| compound | system | method | remark | σ_peak (O K-edge absorption, 1st of 4 peaks) [Mb] | O K-edge absorption cross section at the 2nd of 4 peaks [Mb] | σ_abs at the 3rd of 4 O K-edge peaks [Mb] | σ_peak (O K-edge, peak 4 of 4) [Mb] |
|---|---|---|---|---|---|---|---|
| amorphous ternary oxide containing indium and gallium in a mole ratio of 1 to 5 | O atom (neighbours Ga at 1.82 Å (which has 5 O), In at 2.07 Å (5 O), In at 2.08 Å (6 O)), defect-free quenched configuration #5, spectral broadening 1 eV, measured ZnO peak used as the energy calibration standard | r2SCAN with half a core hole | not checked against measurements; a learned potential made the glass | 0.95 | 0.99 | 0.93 | 0.44 |